Computed values

Compound & Symmetry & Theory & net magnetization [μ_B/atom] \\
\hline
Co2 Ge1 Y6 & Immm & r²SCAN & 0.0 \\
Br2 Cl1 Ru1 & Amm2 & r2SCAN+rVV10 & 0.1 \\
Tl2InVBr6 & P-1 & r2SCAN+U+rVV10 & 0.0 \\
Al5 Ba3 In1 Sr2 & P-6m2 & r²SCAN & 0.1 \\